DFT results

| Crystal | Space group | experiment | Method | Result |
|---|---|---|---|---|
| monoclinic CuAsO2 | C2 | - | r2SCAN meta-GGA | refractive index for polarisation parallel to the b-axis 2.047; index of refraction (polarization at polar angle 36° from z, azimuth 180° from x) 2.206; index of refraction (polarization at polar angle 54° from z, azimuth 0° from x) 2.247 |
| InSnF3 | Cm | - | r2SCAN and r2SCAN+rVV10 | index of refraction (polarization at polar angle 20° from z, azimuth 0° from x) 2.007; refractive index for polarisation parallel to the b-axis 2.101; index of refraction (polarization at polar angle 70° from z, azimuth 180° from x) 2.118 |
| LaBiV2O8 | I-4m2 | - | r2SCAN meta-GGA | ordinary refractive index 2.050; refractive index for light polarized along the c axis 2.320 |
| rhombohedral Y2MgSnO6 | R3 | - | r2SCAN meta-GGA | ordinary refractive index 1.966; refractive index for light polarized along the c axis 1.917 |
| TlAgTeO3 | Iba2 | - | r2SCAN and r2SCAN+rVV10 | refractive index for light polarized along the a axis 2.305; refractive index for polarisation parallel to the b-axis 2.322; refractive index for light polarized along the c axis 2.352 |
| tetragonal BiGaO3 | P4mm | - | r2SCAN meta-GGA | ordinary refractive index 2.393; refractive index for light polarized along the c axis 2.132 |
| monoclinic K2ZnP4O12 | Cc | - | r2SCAN meta-GGA | refractive index for polarisation parallel to the b-axis 1.557; index of refraction (polarization at polar angle 72° from z, azimuth 180° from x) 1.565; index of refraction (polarization at polar angle 18° from z, azimuth 0° from x) 1.567 |
| chalcopyrite-type zinc germanium diphosphide | - | refractive index = 3.2324 (at 1064 nm, in the basal plane), refractive index = 3.2954 (at 1000 nm, along c) | r2SCAN meta-GGA | ordinary refractive index 3.239; refractive index for light polarized along the c axis 3.277 |
| orthorhombic Ag2GeS3 | Cmc2_1 | - | r2SCAN meta-GGA | refractive index for light polarized along the a axis 2.616; refractive index for polarisation parallel to the b-axis 2.663; refractive index for light polarized along the c axis 2.764 |
| orthorhombic Ba2AlSbSe5 | Cmc2_1 | - | r2SCAN and r2SCAN+rVV10 | refractive index for light polarized along the a axis 2.844; refractive index for polarisation parallel to the b-axis 2.585; refractive index for light polarized along the c axis 2.525 |
| CdZnSi2As4 | I-4 | - | r2SCAN meta-GGA | ordinary refractive index 3.356; refractive index for light polarized along the c axis 3.375 |
| monoclinic Au3P11 | Cm | - | r2SCAN meta-GGA | refractive index for polarisation parallel to the b-axis 3.704; refractive index for light polarized along the a axis 3.731; refractive index nz for z-polarised light 3.762 |
| Mo2Te3Se | P3m1 | - | r2SCAN meta-GGA | ordinary refractive index 4.299; refractive index for light polarized along the c axis 2.884 |
| orthorhombic AgTaP2O6(P2O7) | P2_12_12_1 | - | r2SCAN meta-GGA | refractive index for light polarized along the a axis 1.733; refractive index for polarisation parallel to the b-axis 1.751; refractive index for light polarized along the c axis 1.732 |
| hexagonal BaYSi4N7 | P6_3mc | - | r2SCAN meta-GGA | ordinary refractive index 2.210; refractive index for light polarized along the c axis 2.209 |
| tetragonal MgGa2SnAs4 | I-42m | - | r2SCAN and r2SCAN+rVV10 | ordinary refractive index 3.304; refractive index for light polarized along the c axis 3.350 |
| tetragonal Cu2CrS4 | I-42m | - | r2SCAN meta-GGA | ordinary refractive index 3.164; refractive index for light polarized along the c axis 2.629 |
| MgZn2O3 | Cc | - | r2SCAN meta-GGA | refractive index for polarisation parallel to the b-axis 1.919; index of refraction (polarization at polar angle 66° from z, azimuth 0° from x) 1.919; index of refraction (polarization at polar angle 24° from z, azimuth 180° from x) 1.928 |
| orthorhombic Y2P4O13 | C222_1 | - | r2SCAN meta-GGA | refractive index for light polarized along the a axis 1.593; refractive index for polarisation parallel to the b-axis 1.621; refractive index for light polarized along the c axis 1.645 |
| rhombohedral Cu3TaTeS3 | R3m | - | r2SCAN meta-GGA | ordinary refractive index 2.542; refractive index for light polarized along the c axis 2.579 |
| NbSeO5 | P1 | - | r2SCAN and r2SCAN+rVV10 | index of refraction (polarization at polar angle 79° from z, azimuth −77° from x) 1.871; index of refraction (polarization at polar angle 65° from z, azimuth −172° from x) 2.027; index of refraction (polarization at polar angle 27° from z, azimuth 35° from x) 2.220 |
| tetragonal sodium orthothiostannate | P-42_1c | - | r2SCAN meta-GGA | ordinary refractive index 1.961; refractive index for light polarized along the c axis 1.934 |
| YInS2 | R3m | - | r2SCAN meta-GGA | ordinary refractive index 2.764; refractive index for light polarized along the c axis 2.942 |
| Cu3TaTeSe3 | R3m | - | r2SCAN meta-GGA | ordinary refractive index 2.642; refractive index for light polarized along the c axis 2.677 |